Calculations on Cs2LiInF6 [P-3m1] with DFT (r2SCAN) yield a formation energy from the elements of -3.0 eV/atom.